First-principles data

G0W0 with spin-orbit coupling predicts that La₄O₄SeS₂ [Amm2, no. 38] has a calculated energy band gap of 3.7 eV.

r2SCAN+rVV10 predicts that MgZnGa₂Al₂Te₂Se₆ [Cmm2, no. 35] has an E_form of -0.8 eV/atom.

r2SCAN meta-GGA gives YFeGe₂ [P2₁/m, no. 11] a maximum atomic magnetic moment μ_max of 1.77 μB, a net magnetization of 0.00 T, a magnitude of the spin polarization at the Fermi level of 0.00 % and a min(E_non-FM) − EFM of -68 meV per magnetic atom.

r2SCAN meta-GGA predicts that a (010) slab of Zr₂Nb₃AlGeSi₂ [Pnma, no. 62] (remark: on (010), next to Nb and Zr) has a r²SCAN barrier height Eb for dissociative chemisorption of gaseous CH₄ of 0.77 eV, a CH₄ dissociation barrier relative to the adsorbed molecule at the r2SCAN level of 0.88 eV, a transition-state (TS) energy for CH₄ splitting at the r2SCAN level of 0.77 eV and a CH₄ dissociated-state energy with the fragments next to each other (r2SCAN meta-GGA) of -0.25 eV.